Computed values

orthorhombic B₄PAs₂Sb [Pmm2], +1% biaxial strain in the (100) plane by ωB97X => computed smallest direct gap 6.002 eV
B3 MgO by LDA => computed smallest direct gap 3.708 eV; vs observed: MgO (rocksalt, Fm-3m): band gap 7.5 eV (approximate value)
Sr4SbTe2Cl [I4/mmm], +2.4% biaxial strain in the (100) plane by r2SCAN50 => computed band gap 3.92 eV
hexagonal TaNi₅ [P6̄2m] by PBEsol => lowest optical phonon at the zone centre (negative if imaginary) 143.3 cm⁻¹
Hg3Te2F2 [I213] by PBEsol => energy of formation -0.71 eV/atom
orthorhombic YScIn₂N₄ [Cmmm] by MACE-MPA-0 (machine-learned potential) => energy of formation -0.76 eV/atom
trigonal Ge₃Si₂C [P3m1] by GFN1-xTB (tight binding) (remark: without LO-TO splitting) => top optical phonon 700 cm-1
hexagonal Ti₃Mo₃Ge₂Si [P6̄2m], -1% uniaxial strain along [0001] by PET-MAD-S 1.6 (machine-learned potential) => volume 15.4 Å³/atom